Simulation summary

Calculations on an isolated sheet of Y2Te2Se with DFT (LDA) yield an ionisation energy of 5.83 eV. Calculations on Cs2FBr (P4/mbm) with SevenNet-0 (machine-learned potential) (remark: without LO-TO splitting) yield a highest Γ-point phonon frequency of 188 cm⁻¹. Calculations on ordered Hf0.5Ti0.5NiSn (Pmn2_1) (+1.5% biaxial strain in the (100) plane) with DFT-PBE yield an elastic strain energy of 5.967 meV per atom and an average in-plane normal stress (+ tensile, − compressive) of 3.373 GPa. Calculations on LuScTa2O8 (Cm) (-3% uniaxial strain along [100]) with MS2 yield a calculated direct band gap of 4.125 eV. Calculations on ZrNb3C4 (R-3m) with DFT-PBEsol yield a mean atomic volume of 11.4 Å³/atom. Calculations on MnB2 (P6/mmm) (+1.6% biaxial strain in the (0001) plane) with DFT-PBEsol yield a magnetization M of 0.00 μB/atom. As measured, unstrained MnB2 (AlB2 type, P6/mmm) has a saturation moment per atom of 0.0633 μB. Calculations on Zn2SSe (R-3m) with DFT (LDA) yield an electronic DOS in a window of about ±0.2 eV centered on the Fermi energy of 0.184 states/eV per atom. With DFT-PBE, we obtain for Fe3Co2Ni (P4/mmm) (+1% uniaxial strain along [001]) a highest spin moment of any atom of 2.710 Bohr magnetons. Calculations on ordered Sc0.5In0.5N (I4_1/amd) with PET-OMAD-S (machine-learned potential) yield a modulus of rigidity (Hill average) of 108.7 GPa, an E_Hill of 271.2 GPa, an elastic stiffness c11 of 292.0 GPa, an elastic stiffness c12 of 104.8 GPa, an elastic stiffness c13 of 127.3 GPa and an elastic stiffness c33 of 312.1 GPa. With PBE+U, we obtain for Ni2In3V3O14 (P31m) a highest spin moment of any atom of 1.770 Bohr magnetons. With DFT-PBE, we obtain for a sheet of ZrSn2S6 (+1% biaxial strain in its plane) an elastic strain energy of 1.682 meV per atom and an average in-plane stress σ2D (+ tensile, − compressive) of 0.773 N/m. Calculations on Mn2Te3 (R-3c) (+1.6% biaxial strain in the (0001) plane) with MACE-MPA-0 (machine-learned potential) yield a mean atomic volume of 26.3 Å³/atom.